DFT results

Al3 As2 Ga2 P1 Sb2 (space group Cm)
functional: LDA
average electron effective mass: 0.10 m_e

Cd3 Hg1 Mg2 Te6 (space group C2)
functional: r²SCAN
hole eff. mass (directional harmonic avg.): 0.274 m_e
E<sub>mix</sub> (ref. MgHg<sub>2</sub>Te<sub>3</sub> and MgCd<sub>2</sub>Te<sub>3</sub>, both I-4m2): 1.280 meV/atom

Cd2 Ga1 P4 Ta1 (space group Pmm2), Ga-site Ge, 1 out of 4
functional: MACE-MPA-0 (machine-learned potential)
substitution energy: 0.31 eV

C1 Ge1 Si2 (space group I-42d)
functional: LDA
enthalpy of formation: 0.12 eV per atom

S1 Se1 W1 (space group P3m1), Se-site Cl (site 2 of 4), 1 out of 12
functional: PBE
remark: doubtful: it includes the strain energy of another functional's geometry
substitution energy: 1.00 eV

B2 TiZn (space group Pm-3m), (110) facet, 11.0 Å thick film
functional: PBE
remark: doubtful: it includes the strain energy of another functional's geometry
E<sub>surf</sub>: 1.87 J m-2

TaSiC2 (space group P3m1), As substituting for C (site 4 of 6), 1 in 18
functional: PBE
substitution energy: 0.32 eV

ScInAlN3 (space group Cc)
functional: PBE
average electron effective mass: 0.45 m_e

zinc blende tin carbide, (110) facet, hydrogen-terminated film, 8.9 Å thick
functional: PBEsol
centre-to-centre vertical distance between the film's highest and lowest atoms other than hydrogen: 7.104 angstrom
shortest distance between non-H atoms: 2.158 angstrom

Ge1 Se6 Sn2 (space group C2/m), 2D slab, 1 ML
functional: PBE+D3(BJ)
calculated direct gap E<sub>g</sub>,dir: 0.363 eV

C2 V1 Zr1 (space group P4/mmm)
functional: PBE
density of states N(E) averaged over approximately E<sub>F</sub> ± 0.4 eV: 0.443 states/eV per atom

Mo1 Nb1 Se2 Te2 (space group P-6m2), Nb-site vanadium, doped with 25% vanadium
functional: PBE+D3(BJ)
a-axis lattice constant: 3.473 angstrom
unit-cell parameter c: 12.67 angstrom
average distance from the dopant site to its 6 nearest neighbors: 2.535 angstrom
change in average atomic volume: -0.778 %